Computed values

Q: What does HSE06 on HSE06+D3(BJ) geometries give for an S atom (bonded to 1 F at 1.57 Å and 3 Mo at 2.33 to 2.34 Å; bonded to the added F; 1.8 Å into the monolayer MoS2 from the interface) at an S vacancy with added 2 F (charge +2; 1.2 Å into the monolayer MoS2 from the interface) in a stack of non-crystalline SiO<sub>2</sub> on top of a single MoS<sub>2</sub> monolayer (remark: one small model of the interface)?
A: The ground-state IAO charge of S is 0.61 e.